{"formula": "F interstitial at the (10-12) twin boundary in WC-type TaN", "case": "most stable interstitial site, one solute atom per 0.69 nm²", "xc": "DFT-r2SCAN", "remark": "not checked against measurements", "segregation energy from an interstitial site in bulk TaN (negative if bound) [eV]": -3.39}